{"formula": "LiPd2Au9", "sg": "P-3m1", "xc": "DFT (PBEsol)", "remark": "without LO-TO splitting", "maximum zone-center phonon frequency (no LO-TO splitting) [cm⁻¹]": 299}
{"formula": "rhombohedral Cd₂MgTe₄Zn", "sg": "R3m, No. 160", "xc": "DFT (LDA)", "E_f [eV/atom]": -0.48}
{"formula": "Cd3SnTe4", "sg": "I-42m", "xc": "DFT (r2SCAN)", "mass per unit volume [g/cm³]": 5.289, "average distance from each atom to its closest neighbor [Å]": 2.879, "unit cell dimension a [Å]": 6.728, "c-axis lattice parameter [Å]": 13.40, "⟨d_NN⟩ (Te site, 4-fold coordination) [Å]": 2.913}
{"formula": "orthorhombic Al₂NP", "sg": "Pmc2₁, No. 26", "xc": "DFT (r2SCAN)", "remark": "without LO-TO splitting", "maximum zone-center phonon frequency (no LO-TO splitting) [cm⁻¹]": 673}
{"formula": "hexagonal AlNi₂Y", "sg": "P6₃/mmc, No. 194", "xc": "LAK", "mean atomic volume [Å^3/atom]": 17.2}
{"formula": "trigonal AlC₂NbTi₂", "sg": "P3m1, No. 156", "xc": "hybrid DFT (HSE06)", "remark": "doubtful: it includes the strain energy of another functional's geometry", "E_f [eV/atom]": -0.88}
{"formula": "trigonal S₂Se₃Sn₃Ti", "sg": "P3m1, No. 156", "xc": "rVV10", "E_f [eV/atom]": -0.43}
{"formula": "triclinic MoNbW₈", "sg": "P-1, No. 2", "xc": "DFT (PBEsol)", "lowest ω_opt(Γ) (< 0 if imaginary) [cm⁻¹]": 137.3}
{"formula": "orthorhombic CaCoLaRh", "sg": "Amm2, No. 38", "xc": "MACE-MPA-0 (machine-learned potential)", "remark": "doubtful: it relaxed to a cell whose proportions differ from the given one's by over 8%", "E_f [eV/atom]": -0.28}
{"formula": "monoclinic Br₄Cl₂CsInZn", "sg": "C2, No. 5", "xc": "DFT (LDA)", "highest zone-center phonon frequency of the computed cell [cm⁻¹]": 260.8}
{"formula": "trigonal Al₂GaP₃", "sg": "P3m1, No. 156", "case": "-3.6% biaxial strain in the (0001) plane", "xc": "GFN1-xTB (tight binding)", "mean atomic volume [Å^3/atom]": 20.6}
{"formula": "monoclinic Na₂Pb₂Se₃", "sg": "C2/m, No. 12", "xc": "PET-OMat-S (machine-learned potential)", "remark": "without LO-TO splitting", "maximum zone-center phonon frequency (no LO-TO splitting) [cm⁻¹]": 188}
{"formula": "TlGaPBi", "sg": "Cc", "xc": "MACE-MPA-0 (machine-learned potential)", "G_H [GPa]": 14.40, "polycrystalline Young's modulus (Hill) [GPa]": 38.86, "Poisson's ratio ν_H in the Hill approximation": 0.349, "v_L (polycrystal) [km/s]": 2.951, "aggregate shear-wave velocity V_S [km/s]": 1.420, "elastic Debye temperature θ_D [K]": 153.2}
{"formula": "monoclinic CNNb₂Ru₂", "sg": "Pm, No. 6", "case": "on the lattice of Mo2Ru2CN", "xc": "DFT (r2SCAN)", "density of states within about 0.2 eV of the Fermi energy [states/eV per atom]": 0.640, "ħω_p (directional average) [eV]": 3.808, "(ρλ)_avg over directions [10⁻¹⁶ Ω m²]": 11.56}
{"formula": "monoclinic Cu₂Pd", "sg": "C2/m, No. 12", "case": "+1.2% uniaxial strain along [100]", "xc": "MACE-MPA-0 (machine-learned potential)", "mean atomic volume [Å^3/atom]": 13.3}
{"formula": "tetragonal B₂FeIrSr", "sg": "I-4m2, No. 119", "xc": "hybrid DFT (HSE06)", "remark": "doubtful; without LO-TO splitting", "maximum zone-center phonon frequency (no LO-TO splitting) [cm⁻¹]": 597}